Within HSE06 hybrid DFT, CsNbCl6 (R-3) (at 6 GPa) is found to have a lattice constant a of 8.909 Å, a c-axis lattice parameter of 8.349 Å, a ρ<sub>calc</sub> of 3.807 g/cc, a mean nearest-neighbour distance of 2.463 Å, a shortest Nb–neighbor distance in the first coordination shell of 2.330 Å and a largest Nb–ligand distance in the first coordination shell of 2.330 Å.